Compound & System & Method & Remark & Thermochemical threshold energy at 0 K [eV] \\
\hline
gas-phase dissociative electron attachment e⁻ + Pt(OH)(hfac) → Pt(OH)⁻ + hfac & hfac: hexafluoroacetylacetonato & r2SCAN-D4//ωB97X-D3(BJ) & not checked against measurements & 1.96 \\
the gas-phase dissociative ionization e⁻ + MnCp(CO)(OH2) → Mn(CO)(OH2) + Cp⁺ + 2 e⁻ & - & PBE0-D3(BJ)//ωB97X-D3(BJ) & not checked against measurements; a ground state's spin is unsure & 11.71 \\
gas-phase dissociative electron attachment e⁻ + Se(NH2)(NHtBu) → Se(NHtBu)⁻ + NH2 & - & r2SCAN-D4//ωB97X-D3(BJ) & not checked against measurements & 0.73 \\
dissociative electron attachment to gas-phase CF3CHFCF3 yielding F⁻ and CF3CHCF3 & parent molecule: 1,1,1,2,3,3,3-heptafluoropropane & CCSD(T)//ωB97X-D3(BJ) & not checked against measurements & 1.31 \\